First-principles data

Compound & Symmetry & System & Theory & Remark & Result \\
\hline
ilmenite NiTiO3 & R-3 & La substituting for Ti, 1 in 8 & WC & not the ground state; doubtful: it includes the strain energy of another functional's geometry & substitution energy 1.9 eV \\
Co$_{8}$Pt$_{3}$ (100) surface & C2/m, monoclinic & 3.9 Å film & PBEsol & - & calculated band gap 0.0 eV \\
silicon mononitride & Pnnm, orthorhombic & - & MS-B86bl & - & calculated band gap 1.9 eV \\
CuSn$_{2}$ (111) surface & Fm$\bar{3}$m, cubic & 7.4 Å film & OFR2 & doubtful & work function 4.1 eV \\
CuInSbS$_{4}$ & Imma, orthorhombic & - & HSE06 & - & calculated band gap 0.0 eV \\
Pt4Ag & I4/m & (101) surface, 9.9 Å film & r2SCAN+rVV10 & - & work function 5.2 eV \\
In2Ga2PAs3 & P3m1 & neutral In vacancy (next to 4 As), 32-atom cell, from the pure elements & PET-OMAD-S (machine-learned potential) & - & formation energy 2.7 eV \\
CrPd$_{14}$Te & P4/mmm, tetragonal & neutral Te on the Pd site (site 3 of 5), 32-atom cell, from the pure elements & HSE06 & doubtful: it includes the strain energy of another functional's geometry & formation energy -2.0 eV \\
rhombohedral perovskite BiAlO$_{3}$ & - & Ta on the Al site, 1 in 8 & r2SCAN & - & lattice constant a 5.451 Å; lattice constant c 13.27 Å; mean distance from the doped site to its 6 nearest neighbours 2.050 Å; change in volume per atom 2.254 % \\
RbKAgP & Amm2, orthorhombic & - & HSE06 & - & calculated widest gap near the Fermi level 1.743 eV; calculated gap between filled and empty levels 1.743 eV \\
Ti$_{3}$Ag$_{4}$ & I4/mmm, tetragonal & neutral Ag vacancy defect (next to 8 Ag and 6 Ti), 35-atom cell, Ag-rich & PBEsol & - & formation energy 1.4 eV \\
Mn2CoAl & F-43m & Cd substituting for Al, 1 in 8 & BEEF-vdW & doubtful: the moment doesn't fit the electron count, so bands are partly filled on this k-mesh & net spin moment of the cell 59.53 μB; largest spin moment on one atom 3.302 μB \\
WMn$_{2}$Si & Fm$\bar{3}$m, cubic & - & vdW-DF2 & - & mean Fermi velocity 2.172 10⁵ m/s \\
LaCuIrGe$_{2}$ & I$\bar{4}$m2, tetragonal & Rh on the Ir site, 1 in 5 & HSE03 & - & density of states within about 0.4 eV of the Fermi level 0.518 states/eV per atom \\
La$_{2}$Pt$_{3}$Al$_{4}$Sn & P$\bar{4}$m2, tetragonal & Ge on the Sn site, 1 in 4 & PBEsol & - & density of states within about 0.4 eV of the Fermi level 0.595 states/eV per atom \\
TaNb2O6 & P42/mnm & (100) surface, 9.8 Å film & PBEsol & - & ionization energy 5.0 eV \\